Crystal	Case	Theory	Remark	Lower bound on log10 of the ratio of uptake rates, Cu(111) to Al2O3, at 150 °C	Lower bound on log10 of the ratio of uptake rates, Cu(111) to Al2O3, at 350 °C	Upper limit of the common logarithm of the uptake rate on Cu(111) divided by that on Al2O3, 150 °C	Upper limit of the common logarithm of the uptake rate on Cu(111) divided by that on Al2O3, 350 °C
clean Cu(111) compared with amorphous Al2O3 with an OH density of 7.2 nm⁻²	initial uptake of HfCl4 after the inhibitor acetic acid (100 Pa; a layer with a one-molecule gap in each cell wherever it stays), at 10 Pa precursor	transition-state theory on rev-vdW-DF2//r2SCAN+rVV10 (no better than guessing on published processes)	this method missed its lab check on sticking probabilities; first steps on ideal surfaces, not a film's selectivity; one patch of a glass that a learned potential made; the limits are for a further step that takes 1 s or no time; the slab has a lower form; this approach missed its lab check on selectivity; uptake on Al2O3 is rough; uptake on Cu(111) is rough	0.0	-2.4	10.5	8.6